DFT results

DFT-r2SCAN predicts that a neutral ruthenium-on-titanium antisite defect (Ru_Ti) (8-fold site) in Ru2TaTi3 [P4/mmm, #123] (supercell size: 24 atoms) has a mean outward NN displacement Δr around the defect of 0.029 Å and a largest displacement of a host atom of 0.050 Å.
DFT-PBEsol gives a neutral copper-on-sulfur antisite defect (Cu_S) (site 1 of 3) in Ba2Cu2S5U [C2/m, #12] (supercell size: 30 atoms) a mean outward NN displacement Δr around the defect of 0.095 Å and a largest displacement of a host atom of 0.105 Å.
DFT-r2SCAN predicts that a neutral tellurium-on-zinc antisite defect (Te_Zn) (next to 4 Te) in Cd3S2Te3Zn2 [Imm2, #44] (supercell size: 30 atoms) has a mean outward NN displacement Δr around the defect of 0.354 Å and a largest displacement of a host atom of 0.654 Å.
DFT-r2SCAN predicts that a neutral N vacancy (next to 1 Nb and 5 Zr) in Zr5NbCN5 [P4/mmm] (48-atom cell) has a mean outward NN displacement Δr around the defect of 0.030 Å and a largest displacement of a host atom of 0.041 Å.
DFT-PBEsol gives a neutral vacancy on the lithium sublattice (v_Li) (site 2 of 3) in F5Li3OV [P1, #1] (supercell size: 30 atoms) a mean outward NN displacement Δr around the defect of 0.114 Å and a largest displacement of a host atom of 0.171 Å.
DFT-r2SCAN predicts that a neutral vacancy on the ruthenium sublattice (V_Ru) (next to 4 Al and 4 Ti) in Al3Ru6TaTi2 [P-3m1, #164] (supercell size: 36 atoms) has a mean outward NN displacement Δr around the defect of 0.005 Å and a largest displacement of a host atom of 0.031 Å.
DFT-r2SCAN predicts that a neutral vacancy on the aluminum sublattice (V_Al) in AlGa2Sc2 [P4/mbm, #127] (supercell size: 30 atoms) has a mean outward NN displacement Δr around the defect of -0.181 Å and a largest displacement of a host atom of 0.182 Å.
DFT-PBEsol predicts that a neutral Ni vacancy in Ni2PO5 [Fddd] (32-atom cell) has a mean outward NN displacement Δr around the defect of 0.114 Å and a largest displacement of a host atom of 0.298 Å.